Computed values

Compound & System & Method & Remark & Result \\
\hline
TiO$_{2}$ (anatase, 16 f.u.) with In on 1 of the Ti sites and Cl on 1 of the O sites & lowest arrangement found, stress-free, space group Pm, the ideal anatase cell's axes a ≤ b & PBEsol on r2SCAN+rVV10 geometries & not checked against measurements & average a-axis dynamical effective charge of titanium 6.45 e; average Born effective charge of Ti along the b axis 6.04 e; Born effective charge along c averaged over all Ti ions 5.60 e; average a-axis dynamical effective charge of indium 3.91 e; average Born effective charge of In along the b axis 3.93 e; Born effective charge along c averaged over all In ions 3.80 e \\
perovskite-phase CaTiO$_{3}$ with Na occupying 2 of the Ca sites and Ta occupying 2 of the Ti sites in 8 formula units & one quasi-random cell, stress-free, space group P1, pseudocubic axes a ≤ b ≤ c & PBEsol on r2SCAN+rVV10 geometries & not checked against measurements & average a-axis dynamical effective charge of titanium 6.87 e; average Born effective charge of Ti along the b axis 6.81 e; Born effective charge along c averaged over all Ti ions 6.45 e; average a-axis dynamical effective charge of tantalum 7.83 e; average Born effective charge of Ta along the b axis 7.78 e; Born effective charge along c averaged over all Ta ions 7.39 e \\